formula	space group	theory	remark	result
ZnSbF5	C2/c	DFT (r2SCAN)	-	inverse volume compressibility 36.4 GPa
BaMg4In	Cmcm	DFT (r2SCAN)	-	In quadrupolar coupling constant CQ (absolute value) 64.7 MHz; highest-frequency In NQR line 10.7 MHz
K4Sn3Se8	Ccce	DFT (r2SCAN)	-	r2SCAN Eg w/o SOC 1.90 eV
BaRu2Ge2	I4/mmm	DFT (r2SCAN)	-	formation energy from the elements -0.51 eV per atom
KCrUO6(NO3)	P2_1/c	r2SCAN+SOC	-	spin splitting of the valence band 0.00 meV; valence-band spin-splitting constant 0.00 eV Å; SOC-induced conduction-band spin splitting 0.00 meV; conduction-band spin-splitting coefficient α 0.00 eV Å
Rb2ReF6	P-3m1	DFT (r2SCAN)	-	rubidium 4p occupation number per atom 6.0; occupied Rb 4p band centre relative to the VBM -9.99 eV; rhenium 5d occupation number per atom 4.4; occupied Re 5d band centre relative to the VBM -3.44 eV; fluorine 2p occupation number per atom 5.6; occupied F 2p band centre relative to the VBM -4.99 eV
Cs2KU2O7	Cmcm	hybrid DFT (HSE06)	-	calculated direct gap Eg^dir 2.86 eV
Tb7FeI12	R-3	hybrid DFT (HSE06)	4f moments left out	largest sphere-integrated Fe moment magnitude 1.55 μB; largest sphere-integrated Tb moment magnitude 0.12 μB
Tl2Ba(CO3)2	R-3m	r2SCAN shifted to the HSE06 gap	-	photon energy at which the direct absorption coefficient reaches 1 μm⁻¹ 5.09 eV; calculated absorption onset relative to the band gap 0.52 eV; photon energy at which the direct absorption coefficient reaches 10 μm⁻¹ 5.30 eV; coefficient of direct absorption for 589 nm light 0.00 per μm; η_max of an ideal 0.5 μm thick solar cell (direct transitions only) 0.0 %
Ti3C2	C2/m	DFT (r2SCAN)	-	free-carrier plasma energy without interband screening 3.44 eV; minimum unscreened plasma energy over polarizations 2.90 eV; lowest plasmon energy 13.72 eV; solar absorptance of an opaque sample 51 %; luminous transmittance T_lum for a 10 nm thin film 32 %; width of the hyperbolic region 0.00 eV
GaV2O6	Cm	r2SCAN+U	-	mean atoms-in-molecules (AIM) basin volume for Ga 7.7 Å^3; mean atoms-in-molecules (AIM) basin volume for V 7.4 Å^3; mean atoms-in-molecules (AIM) basin volume for O 14.5 Å^3
Ra2CaWO6	Fm-3m	DFT (r2SCAN)	-	energy above the convex hull 0.0 meV/atom; E_coh 6.02 eV per atom; crystallographic density Dx 8.34 g/cc; ΔHf (incl. SOC) -3.008 eV per atom
LaRuSn2	Cmcm	DFT (r2SCAN)	-	real dielectric function ε1(633 nm) 4.3; imaginary part of the dielectric function at 633 nm 19
Pt5Zn2Si	Pbam	DFT (r2SCAN)	-	ħω_p 3.31 eV; rms electron group velocity at EF 5.77 ×10⁵ m/s; product of resistivity and mean free path 27.1 ×10⁻¹⁶ Ω m²; ωp,min 2.87 eV; largest intraband plasma frequency 3.89 eV; ρλ product along the best axis 20.4 ×10⁻¹⁶ Ω m²
Nb8O3(PO4)(P2O7)7	P1	DFT (r2SCAN)	-	electron band mass 6.30 m0
hafnium	Cmcm	DFT (r2SCAN)	-	N(EF) 0.94 per eV per atom
Ag2CdGaF8	P2/m	DFT (r2SCAN)	-	principal EFG component Vzz at the Ag site -10.7 ×10²¹ V/m²; asymmetry parameter of the electric field gradient at Ag 0.24; principal EFG component Vzz at the Cd site 11.2 ×10²¹ V/m²; asymmetry parameter of the electric field gradient at Cd 0.27; principal EFG component Vzz at the Ga site -2.30 ×10²¹ V/m²; asymmetry parameter of the electric field gradient at Ga 0.37
MgTi3V5O16	P1	r2SCAN+U	-	titanium 3d occupation number per atom 1.9; occupied Ti 3d band centre relative to the VBM -5.11 eV; vanadium 3d occupation number per atom 3.0; occupied V 3d band centre relative to the VBM -3.30 eV; oxygen 2p occupation number per atom 4.9; occupied O 2p band centre relative to the VBM -4.37 eV
Sb3O4Cl	P2/c	DFT (r2SCAN)	-	b-axis hole mass mh,b 2.8 m0; mh at 6° to [100] 2.9 m0; effective mass of holes at 6° to the ab-plane normal 5.6 m0
Y5IrAg4	P4/mmm	DFT (r2SCAN)	-	elastic stiffness C11 115 GPa; elastic stiffness C12 69.7 GPa; elastic stiffness C13 62.5 GPa; elastic stiffness C33 111 GPa; elastic stiffness C44 35.4 GPa; elastic stiffness C66 33.2 GPa
MnV(PO4)2F2	P-1	r2SCAN+U	-	principal EFG component Vzz at the Mn site -0.57 ×10²¹ V/m²; asymmetry parameter of the electric field gradient at Mn 0.32; Mn quadrupolar coupling constant CQ (absolute value) 4.51 MHz; highest-frequency Mn NQR line 1.33 MHz; principal EFG component Vzz at the V site 3.12 ×10²¹ V/m²; asymmetry parameter of the electric field gradient at V 0.42
BiCrUO6	P-31c	r2SCAN+U	-	energy separation to the next valence band of the same spin 0.00 eV
Sr2CuSbP	Cmc2_1	r2SCAN+rVV10	-	Sb quadrupolar coupling constant CQ (absolute value) 354 MHz; highest-frequency Sb NQR line 102 MHz; principal EFG component Vzz at the P site -2.19 ×10²¹ V/m²; asymmetry parameter of the electric field gradient at P 0.56
CaNpF6	Fm-3m	DFT (r2SCAN)	-	Np spin moment magnitude (with SOC) 2.45 μB; net spin moment μS from a spin-orbit calculation 2.88 μB per formula unit
CeYb(PO4)2	C2	r2SCAN+U	-	Ce 5d partial density of states at the Fermi level per eV per Ce atom 0.012; Ce 4f partial density of states at the Fermi level per eV per Ce atom 4.83; Yb 5d partial density of states at the Fermi level per eV per Yb atom 0.015; Yb 4f partial density of states at the Fermi level per eV per Yb atom 4.70; P 3p partial density of states at the Fermi level per eV per P atom 0.003; O 2p partial density of states at the Fermi level per eV per O atom 0.028
Ba4Ga4SnSe12	P-42_1c	r2SCAN+rVV10 shifted to the HSE06 gap	-	zero-frequency electronic refractive index 2.46; ε∞ 6.04; refractive index at a wavelength of 589 nm 2.65; long-wavelength Δn 0.074; double refraction for 589 nm light 0.109; photon energy at which the direct absorption coefficient reaches 1 μm⁻¹ 2.47 eV
HoB4	P4/mbm	DFT (r2SCAN)	-	imaginary dielectric function ε2 (interband only) at 3 eV 8.1; imaginary dielectric function ε2 (interband only) at 5 eV 8.6
Ti8Cu3Zn	P4/mmm	DFT (r2SCAN)	-	N(EF) 0.51 per eV per atom
SrGa2Si2	P-3m1	DFT (r2SCAN)	-	NN Ga–Si separation 2.49 Å; NN Sr–Si separation 3.19 Å
Hf3Cu4Ga2	C2/m	DFT (r2SCAN)	-	absorption cross section per unit volume of a small sphere in water from 400 to 700 nm 18 μm²/μm³; absorption cross section per unit volume of a small sphere in water from 700 to 1350 nm 6.1 μm²/μm³
K2GeP2	Ibam	r2SCAN+SOC	-	spin splitting of the valence band 0.00 meV; valence-band spin-splitting constant 0.00 eV Å; SOC-induced conduction-band spin splitting 0.00 meV; conduction-band spin-splitting coefficient α 0.00 eV Å
La17Al4Si9N33	F-43m	DFT (r2SCAN)	-	bulk elastic modulus 146 GPa